{"compound": "bilayer of ZrSSe (Se-Zr-S from the bottom) on ZrSSe (S-Zr-Se from the bottom) in AbC AcB stacking", "system": "site order: bottom to top, uppercase = anion", "method": "HSE06 on r²SCAN+rVV10 geometries", "remark": "not checked against measurements", "mean electrostatic potential at the upper layer's atoms minus the lower's [mV]": 52.4}